amorphous phase of InGaZnO4 (3 K/ps quench), Ga atom (bonded to 4 O at 1.79 to 1.87 Å), defect-free, melt-quenched sample 5
functional: r2SCAN with semicore states
remark: such values missed their lab check; a learned potential made the glass
quadrupole coupling C_Q of ⁷¹Ga: 23.2 MHz

amorphous phase of In-Ga-Zn-O with 1:1:4 cation stoichiometry, Ga atom (bonded to 4 O; 3.44 Å from the defect) at an O vacancy holding one H (charge +1; as H on metal; the missing O was bonded to 2 Ga and 1 Zn; nearest metals Zn at 1.9 Å, Ga at 1.9 Å, Ga at 1.9 Å, Ga at 3.2 Å and Ga at 3.4 Å)
functional: LAK on r2SCAN geometries
remark: such values missed their lab check; a learned potential made the glass
quadrupole coupling C_Q of ⁷¹Ga: 30.1 MHz

amorphous phase of In-Ga-Zn-O with 1:3:2 cation stoichiometry, Ga atom (bonded to 6 O; 2.57 Å from the defect) at interstitial H (charge +1; as a hydroxyl; nearest metals Zn at 2.4 Å, Zn at 2.5 Å, Ga at 2.6 Å, Zn at 2.7 Å and In at 2.7 Å)
functional: HSE06 on r2SCAN geometries
remark: such values missed their lab check; a learned potential made the glass
quadrupole coupling C_Q of ⁷¹Ga: 26.9 MHz

amorphous In-Ga-Zn oxide (In:Ga:Zn = 3:1:1), Ga atom (bonded to 5 O; to 4 O without the defect; 3.50 Å from the defect) at interstitial H (charge -1; as a hydroxyl; nearest metals In at 2.7 Å, In at 2.8 Å, In at 2.9 Å, In at 3.0 Å and Zn at 3.1 Å)
functional: LAK on r2SCAN geometries
remark: such values missed their lab check; a learned potential made the glass; metals trap two of the electrons, and in HSE06 such forms are almost never as stable as charge +1; includes a lasting rearrangement of the glass
quadrupole coupling C_Q of ⁷¹Ga: 20.9 MHz

amorphous phase of In-Ga-Zn-O with 1:2:1 cation stoichiometry, Ga atom (bonded to 4 O; 3.92 Å from the defect) at interstitial H (charge -1; as a hydroxyl; nearest metals Ga at 2.3 Å, In at 2.4 Å, Ga at 2.6 Å, Zn at 2.6 Å and In at 2.6 Å)
functional: LAK on r2SCAN geometries
remark: such values missed their lab check; a learned potential made the glass; metals trap two of the electrons, and in HSE06 such forms are almost never as stable as charge +1; includes a lasting rearrangement of the glass
quadrupole coupling C_Q of ⁷¹Ga: -19.4 MHz

Ga2O3 with an amorphous structure, Ga atom (bonded to 4 O; 3.47 Å from the defect) at interstitial H (charge +1; as a hydroxyl; nearest metals Ga at 2.3 Å, Ga at 2.6 Å, Ga at 2.7 Å, Ga at 2.8 Å and Ga at 2.9 Å)
functional: HSE06 on r2SCAN geometries
remark: such values missed their lab check; a learned potential made the glass; includes a lasting rearrangement of the glass
quadrupole coupling C_Q of ⁷¹Ga: -17.8 MHz

amorphous Ga-Zn oxide (Ga:Zn = 1:1), Ga atom (bonded to 4 O; 2.37 Å from the defect) at interstitial H (charge +1; as a hydroxyl; nearest metals Ga at 2.4 Å, Ga at 2.4 Å, Ga at 2.9 Å, Ga at 3.1 Å and Ga at 3.7 Å)
functional: LAK on r2SCAN geometries
remark: such values missed their lab check; a learned potential made the glass; the sign means little, as η is near 1
quadrupole coupling C_Q of ⁷¹Ga: -8.3 MHz

amorphous In-Ga-Zn oxide (In:Ga:Zn = 1:3:6), Ga atom (neighbours O at 1.85, 1.88 and 1.96 Å; H at 1.55 Å; nearest metal Zn at 2.75 Å; 1.55 Å from the defect) at an O vacancy holding two H (charge 0; as two H on metals; the missing O was bonded to 1 Ga and 3 Zn; nearest metals Zn at 2.0 Å, Zn at 2.1 Å, Ga at 2.6 Å, Zn at 2.8 Å and Zn at 3.3 Å)
functional: r2SCAN meta-GGA
remark: such values missed their lab check; a learned potential made the glass
quadrupole coupling C_Q of ⁷¹Ga: 30.8 MHz
field-gradient asymmetry η: 0.83

amorphous phase of In-Ga-Zn-O with 2:1:1 cation stoichiometry, Ga atom (bonded to 5 O at 1.88 to 2.02 Å), defect-free, melt-quenched sample 4
functional: r2SCAN meta-GGA
remark: such values missed their lab check; a learned potential made the glass
quadrupole coupling C_Q of ⁷¹Ga: 15.0 MHz
field-gradient asymmetry η: 0.69

amorphous In-Ga-Zn oxide (In:Ga:Zn = 2:1:2), Ga atom (bonded to 4 O; 3.80 Å from the defect) at an O vacancy (charge 0; the missing O was bonded to 2 In, 1 Ga and 1 Zn; nearest metals Zn at 1.5 Å, In at 1.9 Å, Ga at 2.5 Å, In at 2.6 Å and Zn at 3.1 Å)
functional: LAK on r2SCAN geometries
remark: such values missed their lab check; a learned potential made the glass
quadrupole coupling C_Q of ⁷¹Ga: -15.3 MHz

amorphous In-Ga-Zn oxide (In:Ga:Zn = 3:2:1), Ga atom (bonded to 4 O; 3.66 Å from the defect) at interstitial H (charge +1; as a hydroxyl; nearest metals Ga at 2.4 Å, Ga at 2.7 Å, In at 2.8 Å, Ga at 3.1 Å and Ga at 3.4 Å)
functional: r2SCAN meta-GGA
remark: such values missed their lab check; a learned potential made the glass
quadrupole coupling C_Q of ⁷¹Ga: 10.1 MHz
field-gradient asymmetry η: 0.71

amorphous indium gallium oxide with an atomic In:Ga ratio of 1:5, Ga atom (bonded to 4 O; to 5 O without the defect; 3.39 Å from the defect) at an O vacancy (charge +2; the missing O was bonded to 2 In and 2 Ga; nearest metals Ga at 2.0 Å, In at 2.4 Å, In at 3.0 Å, Ga at 3.1 Å and In at 3.3 Å)
functional: HSE06 on r2SCAN geometries
remark: such values missed their lab check; a learned potential made the glass; includes a lasting rearrangement of the glass
quadrupole coupling C_Q of ⁷¹Ga: 23.3 MHz